First-principles data

[DFT (r2SCAN)] Cs2PtCl4 in P4/mmm, neutral Cl vacancy, 28-atom cell: total magnetic moment per cell = 1 μ_B, maximum local spin moment = 0.535 μ_B
[DFT-PBEsol] InAl7As7Sb in Cm, P substituting for As (site 1 of 7), 1 in 21: ΔE_sub = -0.2 eV
[hybrid DFT (HSE06)] rhombohedral TiRuO₃ in R3̄, #148, neutral B interstitial defect, 40-atom host supercell, chemical potentials taken from the elemental phases (remark: doubtful: it includes the strain energy of another functional's geometry): defect formation enthalpy ΔHf = 2.7 eV
[DFT-PBEsol] trigonal SrOs₂O₆ in P3̄1m, #162, (101̄1) slab, thickness t = 13.6 Å: calculated E_gap = 0.0 eV
[PET-OMAD-S (machine-learned potential)] rhombohedral Ge₆SiC in R3m, #160, (112̄0) slab, thickness t = 5.7 Å: surface energy γ = 0.8 J m⁻²
[DFT (r2SCAN)] triclinic CdHg₅S₂Se₄ in P1, #1: average distance between Hg and its 4 nearest neighbours = 2.647 angstrom
[DFT-PBEsol] trigonal CoPdNi₂ in P3m1, #156, (112̄0) slab, thickness t = 7.7 Å: workfunction = 4.7 eV
[DFT (r2SCAN)] monoclinic ordered CuGaSe₁.₅Te₀.₅ in C2, #5, Hg atom occupying a Ga lattice site, substituted fraction x = 1/8: a-axis lattice constant = 12.78 angstrom, unit cell dimension b = 5.713 angstrom, c = 5.721 angstrom, average distance from the dopant site to its 4 nearest neighbors = 2.670 angstrom, change in average atomic volume = 1.284 %